Calculated properties

Crystal & Symmetry & Case & Theory & Remark & Result \\
\hline
monoclinic HfO$_2$ & No. 14 & niobium-fluorine pair (Nb$_\text{Hf}$–F$_\text{i}$), charge -1, spin 1/2, about C1 symmetry, nucleus: F with 2 Hf at 2.14 to 2.25 Å, 4 O at 2.26 to 2.46 Å and 1 Nb at 2.50 Å, part of the defect, 2.5 Å from the atom with the most spin & DD-PBE0 on HSE06 geometries & - & isotropic ¹⁹F hyperfine coupling constant 5.13 MHz; ¹⁹F axial hyperfine parameter (A∥ − a$_{iso}$)/2 5.24 MHz; atomic spin population (Voronoi partitioning) 0.011 electrons \\
ZrSiO4 & I41/amd & F on O's site next to La on Zr's site, charge +1, spin 1/2, about C1 symmetry, nucleus: F with 1 Si at 1.65 Å, 1 La at 2.41 Å and 1 Zr at 2.48 Å, part of the defect, 5.44 Å from the atom with the most spin & DD-PBE0 on HSE06 geometries & the defect's images may have set the spin's place & isotropic ¹⁹F hyperfine coupling constant -0.09 MHz; ¹⁹F axial hyperfine parameter (A∥ − a$_{iso}$)/2 0.42 MHz; atomic spin population (Voronoi partitioning) 0.000 electrons \\
zinc-blende SiGe & - & boron-fluorine pair (B$_\text{Ge}$–F$_\text{i}$), an ordered alloy, charge -1, spin 1/2, about Cs symmetry, nucleus: F with 1 Si at 1.65 Å, part of the defect, 2.24 Å from the atom with the most spin & r2SCAN on HSE06 geometries & this charge is never the stable one; probably depends on the cell's size; in a test radical the isotropic part was over 25% off the all-electron value & isotropic ¹⁹F hyperfine coupling constant 393 MHz; ¹⁹F axial hyperfine parameter (A∥ − a$_{iso}$)/2 20.3 MHz \\
alpha-quartz SiO$_2$ & - & zirconium-fluorine pair (Zr$_\text{Si}$–F$_\text{i}$), charge 0, spin 1/2, about C1 symmetry, nucleus: F with 1 O at 2.05 Å, 1 Zr at 2.07 Å and 1 Si at 2.34 Å, part of the defect, 2.05 Å from the atom with the most spin & PBEsol on HSE06 geometries & in a test radical the isotropic part was over 25% off the all-electron value & isotropic ¹⁹F hyperfine coupling constant 165 MHz; ¹⁹F axial hyperfine parameter (A∥ − a$_{iso}$)/2 476 MHz \\